an O vacancy with 2 N in place of 2 O beside it near the interface of amorphous Al2O3 on amorphous InGaZnO4, 0.6 Å into the amorphous Al2O3 from interface 1 by DFT-HSE06 (remark: one site in one model; a nearby site is lower; a lower state of another sort isn't counted; the defect moves or rebonds away from this site; includes a wider rearrangement of the stack; this method missed its lab check) => ε(+4/+1) − E_VBM, a-InGaZnO4 1.78 eV, ε(+4/0) − E_VBM, a-InGaZnO4 1.76 eV
Se-decorated O vacancy near the interface of amorphous SiO2 on amorphous InGaZnO4 (interface model 2), 0.5 angstroms inside the InGaZnO4 (amorphous) from interface 1 by HISS (remark: one site in one model; includes a wider rearrangement of the stack; the same calculation in HSE06 missed its lab check) => ε(+2/0) − E_VBM, a-InGaZnO4 2.15 eV
oxygen vacancy (V_O) close to the interface between amorphous HfO2 and amorphous InGaZnO4, a-HfO2 side, 0.8 Å from interface 1, local coordination 1 Ga + 2 Hf + 1 Zn by DFT-HSE06 (remark: one site in one model; one charge is only metastable; includes a wider rearrangement of the stack; not converged with the cell's size; this method missed its lab check) => ε(+1/0) − E_VBM, a-InGaZnO4 3.26 eV, CTL (+1/0) depth below the a-InGaZnO4 CBM -0.63 eV, ε(+1/0) − E_VBM, a-HfO2 2.97 eV, CTL (+1/0) depth below the a-HfO2 CBM 2.58 eV